DFT results

formula, space group, case, functional, remark, result
gaseous HfCp(OMe)2, -, name: (cyclopentadienyl)dimethoxohafnium, r2SCAN-D4//ωB97X-D3(BJ), not checked against measurements; more diffuse functions might bind the anion more; the ion is at best metastable, adiabatic electron affinity -0.01 eV; anion vertical detachment energy 0.03 eV
amorphous In-Ga-Zn-O (In:Ga:Zn = 1:3:2), -, "Ga atom (with a share of the trapped electrons; neighbours O at 1.89, 1.90 and 1.96 Å; nearest metal Ga at 2.49 Å; 2.37 Å from the defect) at interstitial H (charge -1; as a hydroxyl; nearest metals Zn at 2.3 Å, Ga at 2.4 Å, Ga at 2.4 Å, In at 2.8 Å and In at 3.2 Å)", r²SCAN, "a learned potential made the glass; metals trap two of the electrons, and in HSE06 such forms are almost never as stable as charge +1; includes a lasting rearrangement of the glass", gain of s electrons in the atom's sphere (relative to the same atom without the defect) 0.09
OH-terminated α-cristobalite SiO2(101) bearing 4.9 single Si–OH groups per square nanometer, -, "surface O atom (bonded to Si, and to Al of the adsorbate; 0.3 Å below the adsorbate-free surface's top heavy atom) beside the adsorbed product of the step O-AlMe2* + H → O-AlMe(CH2)* + H2 (earlier: AlMe3 monomer binds at O-H and loses Me as CH4), coverage 0.61 per nm²", HSE06 ΔSCF on r2SCAN+rVV10 geometries, "its lab check passed, but had no case like this; the product may have lower forms", "core-level O 1s binding energy (from the vacuum level of the adsorbate-free surface, calibrated to one measured line) 536.67 eV; core-level O 1s binding-energy shift (relative to the substrate's own line) -1.28 eV"
non-crystalline Ga2O3, -, "Ga atom (neighbours O at 1.81, 1.83, 1.85 and 1.86 Å; nearest metal Ga at 3.02 Å; 4.39 Å from the defect) at an O vacancy (charge +1; the missing O was bonded to 3 Ga; nearest metals Ga at 1.7 Å, Ga at 2.0 Å, Ga at 2.3 Å, Ga at 3.1 Å and Ga at 3.6 Å)", HSE06 on r2SCAN geometries, a learned potential made the glass; this form is never the stable one in HSE06, net s spin on the atom (in its PAW sphere) 0.003 electrons; net p spin on the atom (in its PAW sphere) 0.004 electrons; net d spin on the atom (in its PAW sphere) 0.001 electrons
gas-phase reaction Zr(nBu)(NMe2)3 → ZrH(NMe2)3 + C4H8, -, C4H8: 1-butene, ωB97M-V//PBE0-D3(BJ), not checked against measurements, reaction enthalpy at 298 K 108.0 kJ/mol; Gibbs energy of reaction at 298 K and 1 bar 57 kJ/mol; Gibbs energy of reaction at 500 K and 1 bar 20 kJ/mol; Gibbs energy of reaction at 700 K and 1 bar -18 kJ/mol
clean Mo(110), -, "C atom (in C12H11Mo; bonded to H, 2 C and Mo, and to Mo of the surface; C-C 1.43 to 1.47 Å, C-Mo 2.47 Å, C-surface Mo 2.70 Å) of reacted Mo(C6H6)2 (split into C12H11Mo (on Mo) and H (on Mo)), coverage 0.89 per nm²", r2SCAN ΔSCF on r2SCAN+rVV10 geometries, not checked against measurements; other products may be lower, "core-level C 1s binding-energy shift (relative to C bonded to H, 2 C and Mo in gaseous Mo(C6H6)2, after adding the adsorbate-free surface's work function) -1.07 eV; initial-state part of the C 1s shift (relative to C bonded to H, 2 C and Mo in gaseous Mo(C6H6)2, after adding the adsorbate-free surface's work function) 1.32 eV; final-state (screening) part of the C 1s shift (relative to C bonded to H, 2 C and Mo in gaseous Mo(C6H6)2, after adding the adsorbate-free surface's work function) -2.39 eV"
F_Ta defect 1.2 Å beneath the Si-terminated (10-12) surface of TaSi2, -, F relaxes off the site, rev-vdW-DF2, "metastable, as the impurity lies over 1 eV lower away from the site", height of F above the clean surface's top atoms 0.44 Å; displacement of F from the lattice site 2.27 Å; distance from F to the nearest Si 1.82 Å; distance from F to the nearest Ta 2.23 Å; Bader charge of F -0.85 e; largest displacement of a host atom 0.98 Å
aqueous-phase oxidation of InCl2(H2O)-PH2 (a model cluster for InP) with Br2 at the In-P bond, -, "3 further explicit waters, etchant at 1 mol/L, multistep oxidation", LC-ωPBE-D3(BJ)/SMD//B3LYP-D4, "this method missed its lab check; no saddle was found, so a constrained structure stands in for it; includes the metal's uptake of water; the metal may hold too few waters", "Gibbs energy of the first transition state relative to the separated reactants (P-Br forms and Br-Br breaks, 25 °C) 17.4 kJ/mol"
amorphous InGaZnO4 of low density (5.53 g/cm³), -, "O atom (bonded to 2 In and 1 Ga; 2.64 Å from the defect) at an O vacancy holding one H (charge +1; as H on metal; the missing O was bonded to 1 In and 2 Ga; nearest metals Ga at 1.8 Å, Ga at 1.8 Å, In at 2.2 Å, Zn at 3.4 Å and In at 3.4 Å)", r²SCAN, such values missed their lab check; a learned potential made the glass, quadrupole coupling C_Q of ¹⁷O 5.21 MHz; field-gradient asymmetry η 0.27
gas-phase dissociative electron attachment e⁻ + BMe2(SMe) → BMe(SMe)⁻ + CH3, -, -, PBE0-D3(BJ)//ωB97X-D3(BJ), not checked against measurements, thermochemical threshold energy at 0 K 3.87 eV
Ni4 Ti3, "R-3, #148", r2SCAN structure, PBEsol + Boltzmann transport with a constant mean free path, the same calculation in r2SCAN missed its lab check, ordinary weak-field Hall coefficient at 295 K (negative if electron-like) (field along a) 2.90 ×10⁻¹⁰ m³/C; ordinary weak-field Hall coefficient at 295 K (negative if electron-like) (field along c) 2.48 ×10⁻¹⁰ m³/C; ordinary weak-field Hall coefficient at 295 K (negative if electron-like) (averaged over directions) 2.76 ×10⁻¹⁰ m³/C
Mo(OH)Cl4/Mo3Si(110) (Si-terminated), -, -, optB88-vdW//rev-vdW-DF2, the same calculation in rev-vdW-DF2 missed its lab check, "formation energy (against Mo(s), HCl(g), H2O(g) and H2(g)) -4.67 eV"
otherwise Cl-covered Si(001)-2×1, -, "reaction SiCl2(g) → SiCl2* (addition to dangling bonds; the Si atom bridges the two sites) at the two atoms of one dimer (bare Si and bare Si), 2.36 nm² cell", rev-vdW-DF2//r2SCAN+rVV10, not checked against measurements; one of the step's bonds has already formed, adsorption energy before reaction (negative if bound) -1.43 eV
gaseous WS2, -, name: tungsten disulfide, ωB97M-V//ωB97X-D3(BJ), not checked against measurements; a ground state's spin is unsure, vertical ionization energy 8.29 eV; adiabatic ionization energy 8.11 eV; vertical electron affinity 2.28 eV; adiabatic electron affinity 2.59 eV
alpha-aluminum(III) oxide, "R-3c, #167", "(C_O + N_O) complex, charge +1, spin 1, about C1 symmetry, nucleus: Al with 5 O at 1.85 to 2.02 Å and 1 N at 2.05 Å, 2.71 Å from the atom with the most spin", r2SCAN on HSE06 geometries, the ground state is unsure; the isotropic part lacks core polarization, isotropic ²⁷Al hyperfine coupling a 26.0 MHz; axial ²⁷Al hyperfine coupling b (A∥ = a + 2b) 2.44 MHz
Fe(CO)4⁻ + H2O⁺ ion-pair channel of gas-phase Fe(CO)4(OH2) under electron impact, -, -, PBE0-D3(BJ)//ωB97X-D3(BJ), not checked against measurements; the double hybrid and the other functionals disagree, thermochemical threshold energy at 0 K 10.51 eV